DFT results

Within r2SCAN+D3(BJ), Bi2Sb2STe5 (P2/m) is found to have a mean electron effective mass of 0.12 m_e.
Within MGGAC, an atomically thin sheet of ordered HfS$_{1.5}$Se$_{0.5}$ (#6) (thickness of 2 layers) (remark: doubtful) is found to have a mean electron effective mass of 0.47 m_e.
A sheet of WMoSe2Te2 (Cm) (3 layers) was studied in optB88-vdW, where its mean electron effective mass equals 0.53 m_e.
Within rev-vdW-DF2, RaGa2Br6 (R3) is found to have a mean electron effective mass of 1.20 m_e.
MgZn4S4Te (R3m) was studied in r2SCAN, where its mean electron effective mass equals 0.19 m_e.
SrSc$_{2}$S$_{4}$ (strontium scandium sulfide) (#63) was studied in PBEsol, where its mean electron effective mass equals 0.53 m_e.
Within PBEsol, NaAlSnPbO$_{6}$ (#146) is found to have a mean electron effective mass of 0.26 m_e.
Mg$_{4}$HgPbSe$_{4}$Te$_{2}$ (#8) was studied in r2SCAN (remark: doubtful), where its mean electron effective mass equals 0.26 m_e.
A sheet of Ag2CdP2S6 (C2/c) (1 layer) was studied in r2SCAN+D3(BJ), where its mean electron effective mass equals 0.22 m_e.
MgLaCuAs$_{2}$ (magnesium lanthanum copper arsenide) (#156) was studied in r2SCAN, where its mean electron effective mass equals 0.50 m_e.
VSe$_{2}$H (#160) was studied in r2SCAN+D3(BJ), where its mean electron effective mass equals 0.84 m_e.
Within LDA, In$_{2}$Se$_{2}$S$_{3}$ (#12) is found to have a mean electron effective mass of 0.21 m_e.
Within SCAN+rVV10, MnPtS4 (P2/m) is found to have a mean electron effective mass of 0.42 m_e.
Within WC, CaMgZn2Se4 (Amm2) is found to have a mean electron effective mass of 0.17 m_e.
Within PBEsol, ScInGaAl2N5 (C2221) (remark: doubtful: it relaxed to a cell whose proportions differ from the given one's by over 8%) is found to have a mean electron effective mass of 0.30 m_e.
Hg$_{3}$InGa$_{2}$Te$_{3}$I$_{3}$ (#157) was studied in r2SCAN+D3(BJ), where its mean electron effective mass equals 0.14 m_e.
An atomically thin sheet of TeSe$_{2}$ (#12) (thickness of 2 layers) was studied in HSE06+D3, where its mean electron effective mass equals 0.25 m_e.
Within PBEsol, MgPb2SnSe2S2 (P21/m) (remark: doubtful: the gap is so narrow that the bands may be inverted) is found to have a mean electron effective mass of 0.23 m_e.
Within PBEsol, Cs$_{2}$Ni$_{3}$Te$_{4}$ (cesium nickel telluride) (#69) (remark: doubtful: the gap is so narrow that the bands may be inverted) is found to have a mean electron effective mass of 0.76 m_e.
Within vdW-DF-C09, ordered Ga$_{2}$Si$_{0.5}$Ge$_{0.5}$Te (#82) is found to have a mean electron effective mass of 0.03 m_e.
Within HSE06, K$_{2}$SCl$_{6}$ (#225) is found to have a mean electron effective mass of 0.53 m_e.
ScAgF$_{4}$ (scandium silver fluoride) (#14) was studied in PBEsol, where its mean electron effective mass equals 0.63 m_e.
An atomically thin sheet of Sr$_{2}$SnI$_{6}$ (strontium tin iodide) (#12) (thickness of 2 layers) was studied in LDA, where its mean electron effective mass equals 0.50 m_e.
Nb$_{2}$VGa$_{3}$F$_{18}$ (niobium vanadium gallium fluoride) (#2) was studied in WC (remark: doubtful), where its mean electron effective mass equals 3.49 m_e.